HSE run on PtPd3Ag2 (space group P21/m), (001) surface, 8.4 Å film finished: calculated bandgap = 0.00 eV